| Crystal | Symmetry | Theory | Result | experiment |
|---|---|---|---|---|
| Nb6MoB8C3 | P-3m1 | r2SCAN | crystal density 7.30 g/cc; energy above the lowest-energy combination of other phases 60 meV atom⁻¹; E_coh per atom 7.11 eV atom⁻¹; electronic density of states at the Fermi level N(E_F) 0.30 per eV per atom | - |
| KHgAuSnTe4 | #5 | r2SCAN | crystal density 5.99 g/cc; energy above the lowest-energy combination of other phases -4 meV atom⁻¹; E_coh per atom 2.56 eV atom⁻¹ | - |
| CaO2 | #64 | rev-vdW-DF2 | crystal density 3.17 g/cc; energy above the lowest-energy combination of other phases 33 meV atom⁻¹ | CaO2 (I4/mmm): density 3.23 g/cm³ |
| InC3Te | P-6m2 | rev-vdW-DF2 | crystal density 4.56 g/cc; energy above the lowest-energy combination of other phases 14 meV atom⁻¹ | - |
| TeO3 | #167 | r2SCAN | crystal density 6.32 g/cc; E_coh per atom 3.63 eV atom⁻¹ | density 5.08 g/cm³ (288 to 298 K) |
| AsTe2 | P-3m1 | r2SCAN+rVV10 | crystal density 6.30 g/cc; E_coh per atom 2.67 eV atom⁻¹ | - |
| B2 ScRu | #221 | r2SCAN | crystal density 7.45 g/cc; energy above the lowest-energy combination of other phases -34 meV atom⁻¹; E_coh per atom 5.72 eV atom⁻¹; electronic density of states at the Fermi level N(E_F) 0.76 per eV per atom | density 7.4 g/cm³ (B2) |
| PtS2 | #164 | vdW-DF-cx | crystal density 8.17 g/cc; energy above the lowest-energy combination of other phases -105 meV atom⁻¹ | density 7.66 g/cm³ (hexagonal, powder) |
| CsAuBr3 | #221 | rev-vdW-DF2 | crystal density 6.02 g/cc; energy above the lowest-energy combination of other phases 31 meV atom⁻¹; electronic density of states at the Fermi level N(E_F) 0.20 per eV per atom | - |
| WRe3Ir2Al4 | #99 | r2SCAN | crystal density 14.56 g/cc; E_coh per atom 6.47 eV atom⁻¹; electronic density of states at the Fermi level N(E_F) 0.288 per eV per atom | - |
| CsCrTiV2O8 | #8 | r2SCAN+U | crystal density 5.02 g/cc | - |
| Hf2AlSi2 | #71 | r2SCAN | crystal density 8.81 g/cc; energy above the lowest-energy combination of other phases 15 meV atom⁻¹; E_coh per atom 5.80 eV atom⁻¹; electronic density of states at the Fermi level N(E_F) 0.39 per eV per atom | - |
| Li2AuSn | #216 | r2SCAN | crystal density 8.05 g/cc; energy above the lowest-energy combination of other phases -56 meV atom⁻¹; E_coh per atom 3.01 eV atom⁻¹; electronic density of states at the Fermi level N(E_F) 0.24 per eV per atom | - |
| Li3SnGe2 | #88 | rev-vdW-DF2 | crystal density 4.11 g/cc; energy above the lowest-energy combination of other phases 29 meV atom⁻¹; electronic density of states at the Fermi level N(E_F) 0.16 per eV per atom | - |
| V2Co3Sn2 | #139 | r2SCAN | crystal density 7.78 g/cc; energy above the lowest-energy combination of other phases 110 meV atom⁻¹; E_coh per atom 4.27 eV atom⁻¹; electronic density of states at the Fermi level N(E_F) 0.54 per eV per atom | - |
| Mg7Sn2Bi2 | R-3m | r2SCAN | crystal density 4.66 g/cc; energy above the lowest-energy combination of other phases 4 meV atom⁻¹; E_coh per atom 2.38 eV atom⁻¹ | - |
| FeHf4S8 | #216 | r2SCAN+rVV10 | crystal density 6.23 g/cc; energy above the lowest-energy combination of other phases 72 meV atom⁻¹; E_coh per atom 5.92 eV atom⁻¹; electronic density of states at the Fermi level N(E_F) 0.43 per eV per atom | - |
| Mn3Co4As4 | #160 | r2SCAN | crystal density 7.02 g/cc; energy above the lowest-energy combination of other phases 171 meV atom⁻¹; E_coh per atom 3.78 eV atom⁻¹; electronic density of states at the Fermi level N(E_F) 0.34 per eV per atom | - |
| NbSI2 | #5 | r2SCAN+D4 | crystal density 4.88 g/cc; energy above the lowest-energy combination of other phases 132 meV atom⁻¹ | - |
| LiSnSb | P4/nmm | r2SCAN | crystal density 5.64 g/cc; energy above the lowest-energy combination of other phases 57 meV atom⁻¹; E_coh per atom 2.72 eV atom⁻¹; electronic density of states at the Fermi level N(E_F) 0.03 per eV per atom | - |
| Nb6PtAs | #200 | r2SCAN+rVV10 | crystal density 10.08 g/cc; energy above the lowest-energy combination of other phases 95 meV atom⁻¹; E_coh per atom 6.58 eV atom⁻¹; electronic density of states at the Fermi level N(E_F) 1.26 per eV per atom | - |
| Cs8AlO4 | I-42m | r2SCAN | crystal density 2.78 g/cc; energy above the lowest-energy combination of other phases 76 meV atom⁻¹; E_coh per atom 2.92 eV atom⁻¹; electronic density of states at the Fermi level N(E_F) 0.31 per eV per atom | - |
| columbite-type NiV2O6 | #60 | r2SCAN+U | crystal density 4.81 g/cc | - |
| Sc5Ta2B12 | Immm | r2SCAN | crystal density 6.10 g/cc; energy above the lowest-energy combination of other phases 46 meV atom⁻¹; E_coh per atom 6.67 eV atom⁻¹; electronic density of states at the Fermi level N(E_F) 0.22 per eV per atom | - |